Computed values

Within LDA, Ruddlesden-Popper Ca3Zr2O7 (stress-free, space group Cmc21, the ideal Ruddlesden-Popper cell's axes a ≤ b) (remark: not checked against measurements) is found to have a mean bond angle at the anions that join octahedra of 144.8 degrees and a largest deviation of a cell angle from 90° of 1.9 degrees.
Within LDA, perovskite SrHfO3 with 4 Ca for Sr in 8 formula units (one quasi-random cell, stress-free, space group Pm, pseudocubic axes a ≤ b ≤ c) (remark: not checked against measurements; the perovskite cell's tilts and polarity may come from its cation order) is found to have a mean bond angle at the anions that join octahedra of 149.9 degrees and a largest deviation of a cell angle from 90° of 1.2 degrees.
perovskite BaSnO3 (stress-free, space group I4/mcm, pseudocubic axes a ≤ b ≤ c) was studied in PBEsol (remark: not checked against measurements; its symmetry isn't settled), where its mean bond angle at the anions that join octahedra equals 175.4 degrees.